Computed values

In3Ga2AlGeSb5 (Fmm2) (dopants on mutually distant sites) was studied in DFT-PBEsol, where its pairwise interaction energy ΔE_int (positive = repulsive) equals -0.066 eV.
Within HSE12, YTa7Se4 (Amm2) (dopant pair: middle) (remark: doubtful: it includes the strain energy of another functional's geometry) is found to have a pairwise interaction energy ΔE_int (positive = repulsive) of 0.169 eV.
ReGe5N6O3 (P1) (dopant pair: middle) was studied in r2SCAN+rVV10 (remark: doubtful: it includes the strain energy of another functional's geometry), where its pairwise interaction energy ΔE_int (positive = repulsive) equals -0.269 eV.
Ag4In2B2PSe7 (P1) (dopants on mutually distant sites) was studied in PBEsol+D3(BJ) (remark: doubtful: it includes the strain energy of another functional's geometry), where its pairwise interaction energy ΔE_int (positive = repulsive) equals -0.020 eV.
Within hybrid DFT (HSE06), Na6P2SbSe7 (Cm) (near configuration) (remark: doubtful: it includes the strain energy of another functional's geometry) is found to have a pairwise interaction energy ΔE_int (positive = repulsive) of -1.366 eV.
In2Al6SnSb7 (Imm2) (dopants on mutually distant sites) was studied in SCAN+rVV10 (remark: doubtful: it includes the strain energy of another functional's geometry), where its pairwise interaction energy ΔE_int (positive = repulsive) equals -0.237 eV.
Y12Pb2As7Sb7 (P-1) (close pair) was studied in r2SCAN+SOC (remark: doubtful: it includes the strain energy of another functional's geometry), where its pairwise interaction energy ΔE_int (positive = repulsive) equals -0.044 eV.
Within DFT (LDA), Y7PbN8 (P4/mmm) (dopants on mutually distant sites) (remark: doubtful: it includes the strain energy of another functional's geometry) is found to have a pairwise interaction energy ΔE_int (positive = repulsive) of -0.280 eV.
Ta5MoIr6 (Cm) (dopant pair: middle) was studied in hybrid DFT (HSE06) (remark: doubtful: it includes the strain energy of another functional's geometry), where its pairwise interaction energy ΔE_int (positive = repulsive) equals 0.096 eV.
Within hybrid DFT (HSE06), Pt2Ni4Al5Ga (I4mm) (dopants on mutually distant sites) (remark: doubtful: it includes the strain energy of another functional's geometry) is found to have a pairwise interaction energy ΔE_int (positive = repulsive) of 0.185 eV.
Within vdW-DF3-opt2, Mg7CuPb4 (Imm2) (near configuration) (remark: doubtful: it includes the strain energy of another functional's geometry) is found to have a pairwise interaction energy ΔE_int (positive = repulsive) of -0.113 eV.
Within SOGGA, Be7FeCu8 (Fd-3m) (dopants on mutually distant sites) (remark: doubtful) is found to have a pairwise interaction energy ΔE_int (positive = repulsive) of 0.214 eV.